r2SCAN meta-GGA run on ZrTiCr4 in P63mc finished: cell volume per atom = 14.2 A^3/atom
DD-r2SCANH with spin-orbit coupling run on rubidium copper bromide (RbCu₄Br₅) in F4̄3m, no. 216 finished: Eg^dir − Eg (DD-r2SCANH) = 0.00 eV
r2SCAN meta-GGA run on potassium titanium telluride (K₆TiTe₄) in Pmn2₁, no. 31 (remark: the magnetic order is undecided) finished: magnetic moment = 0.18 μB per atom
GGA-PBE run on europium chromium nitride (EuCrN₃) in Pm3̄m, no. 221 finished: magnetic moment = 1.20 μB per atom
r2SCAN+U run on samarium molybdenum oxide (Sm₂Mo₂O₇) in I4₁/a, no. 88 finished: ρ_calc = 7.08 g/cm³, energy above the convex hull of competing phases = -23 meV per atom
r2SCAN meta-GGA run on beryllium hafnium oxide (Be₃Hf₂O₇) in P4̄2₁m, no. 113 finished: magnetic moment = 0.00 μB per atom
GGA-PBE run on Pb₇S₂Br₁₀ in Pm, no. 6, no spin finished: formation energy from the elements = -0.82 eV atom⁻¹
PBEsol against the same mixture run on cesium indium hydride (Cs₃InH₆) in C2/m, no. 12, compare: mixture finished: energy above the competing phase assemblage at the GGA-PBEsol level = 27 meV per atom